Calculated properties

GaN capped with Si3N4 on its polar surfaces, N atom (bonded to 3 Si at 1.69 to 2.08 Å; 2.3 Å from the defect's centre; 3.1 Å into the amorphous Si3N4 from the interface at the N face (000-1) of GaN) at interstitial H (charge -1; 1.0 Å into the amorphous Si3N4 from the interface at the N face (000-1) of GaN) in a stack by HSE06 (remark: one small model of the interface) -> ground-state intrinsic atomic orbital charge q_IAO of N -1.12 e